Computed values

r2SCAN meta-GGA predicts that Ge3 S1 Se4 Y8 (space group R-3m, No. 166) has an Y 4d projected DOS at the Fermi level (states/eV per Y atom) of 0.36, a Ge 4s projected DOS at the Fermi level (states/eV per Ge atom) of 0.001, a Ge 4p projected DOS at the Fermi level (states/eV per Ge atom) of 0.093, a Se 4p projected DOS at the Fermi level (states/eV per Se atom) of 0.050 and a S 3p projected DOS at the Fermi level (states/eV per S atom) of 0.038.

r2SCAN meta-GGA predicts that PtSbAs (space group P21/c) has a Vzz at the Sb nucleus of 10.4 ×10²¹ V/m², an electric field gradient asymmetry η at the antimony nucleus of 0.48, a magnitude of e²qQ/h at the Sb site of 137 MHz, a highest zero-field quadrupole resonance frequency of the Sb nuclei of 39.4 MHz, a Vzz at the As nucleus of 6.32 ×10²¹ V/m² and an electric field gradient asymmetry η at the arsenic nucleus of 0.32.

r²SCAN+U gives Rb4NpI7 (space group C2/m) a mean Bader atomic volume of rubidium of 31.6 Å3, a mean Bader atomic volume of neptunium of 23.3 Å3 and a mean Bader atomic volume of iodine of 59.2 Å3.

r²SCAN+rVV10 gives SbCl3 (space group Pnma) an electron density-of-states effective mass of 1.4 m0, an effective DOS Nc (T = 300 K) of 4.3e+19 cm^-3, a CB1–CB2 separation of 0.00 eV, a mh of 2.5 m0, a hole density-of-states effective mass of 3.7 m0 and a Nv at 300 K of 1.8e+20 cm^-3.

r2SCAN meta-GGA gives Au4 Tm1 (space group I4/m, No. 87) a number of electrons in occupied 5d states per Tm atom of 2.4, a DOS-weighted average of E − EF over occupied Tm 5d states of -3.41 eV, a number of electrons in occupied 5d states per Au atom of 9.7 and a DOS-weighted average of E − EF over occupied Au 5d states of -4.69 eV.

r2SCAN meta-GGA gives Au1 Ir3 Y4 (space group P4/mmm, No. 123) a width of the photon-energy range with hyperbolic dispersion of 0.00 eV and a mean imaginary part of the interband dielectric function from 800 to 2500 nm of 33.

r2SCAN meta-GGA gives Ti2RuIr (space group P4/mmm) a ΔHf of -0.86 eV/atom.

r2SCAN meta-GGA gives O6 Os1 Ra3 (space group I4/m, No. 87) a magnetic moment per atom of 0.00 μB/atom.

r²SCAN+U predicts that Yb2Mn2O7 (space group Fd-3m) has a theoretical smallest valence-to-conduction band separation at the same k-point of 0.79 eV and a theoretical E_gap with SO coupling of 0.62 eV.

r2SCAN meta-GGA predicts that B2 Ir2 Sm1 (space group Fddd, No. 70) has an imaginary dielectric function ε2 (interband only) at 3 eV of 14 and an imaginary dielectric function ε2 (interband only) at 5 eV of 8.1.

r2SCAN meta-GGA gives Al1 In3 La2 Zn4 (space group P-4m2, No. 115) a mean Bader effective charge QB of La of 1.44 e, a mean Bader effective charge QB of Zn of -0.47 e, a mean Bader effective charge QB of In of -0.45 e and a mean Bader effective charge QB of Al of 0.35 e.

r2SCAN meta-GGA gives Ni1 Sc1 Sn1 (space group P-62m, No. 189) a modulus of rigidity of 64.4 GPa, a Young's modulus (Y) of 163 GPa, a Poisson's ratio of 0.26, a crystallographic density Dx of 7.02 g/cm3, a bulk modulus of elasticity of 114 GPa and a universal anisotropy index A^U of 0.54.